First-principles data

Formula & Space group & System & Method & Remark & Result \\
\hline
Sr$_2$GdRuO$_6$ & No. 14 & neutral Gd-on-Ru antisite defect, 40-atom cell & GGA-PBEsol & not the ground state & mean outward relaxation of the nearest neighbours around the defect 0.226 angstrom; maximum displacement of a host atom from its unrelaxed position 0.397 angstrom \\
RhGeTe & No. 61 & substitutional Bi on the Te site, 1 in 8 & MVS & - & calculated occupied-unoccupied gap 0.000 eV \\
vacancy-ordered double perovskite rubidium hexaiodotellurate & No. 128 & neutral I monovacancy (3-fold site), 36-atom cell, from the pure elements & GGA-PBEsol & - & ΔE$_f$ 1.29 eV \\
Rb$_3$PdF$_5$ & No. 127 & substitutional O on the F site (next to 4 Rb), 1 in 20 & r2SCAN+D3(BJ)-ATM & - & substitutional energy 4.62 eV \\
NbMoPt$_{14}$ & No. 123 & neutral Pt monovacancy (site 5 of 5), 32-atom cell & r2SCAN meta-GGA & - & DOS within ~0.4 eV of E$_F$ 0.822 states/eV per atom \\
CsKZnSn & No. 38 & substitutional Ba on the K site, 1 in 8 & r2SCAN meta-GGA & doubtful & substitutional energy -0.25 eV \\
RbLiPdF$_6$(11$\bar{2}$0) slab & No. 149 & 5.2 Å film & r2SCAN meta-GGA & - & electron affinity χ 6.77 eV \\
BaYPt$_2$P$_2$ & No. 164 & - & MACE-MPA-0 (machine-learned potential) & - & C$_{44}$ 35.86 GPa; Poisson's ratio (Hill) 0.310; longitudinal acoustic velocity (polycrystalline average) 4.107 km/s; transverse sound velocity v$_t$ of the polycrystalline aggregate 2.154 km/s; Θ$_D$ (elastic) 257.5 K \\
NbW$_2$Mo & - & slab cut parallel to the (010) plane, about 9 Å thick (on the ordered crystal's own axes), with V for the outermost Mo & rev-vdW-DF2 & - & workfunction 4.92 eV \\
Ba5TaNb3O15 & P3m1 & - & GGA-PBEsol & doubtful & harmonic average of the effective mass of holes over crystal directions 1.471 m₀ \\
CdInSbSe(11$\bar{2}$0) slab & No. 160 & 6.7 Å film & GGA-PBEsol & - & VBM depth below vacuum 5.05 eV \\
Al4Zr2C5 & R-3m & Pb substituting for Zr, 1 in 6 & GGA-PBEsol & - & substitutional energy 7.09 eV \\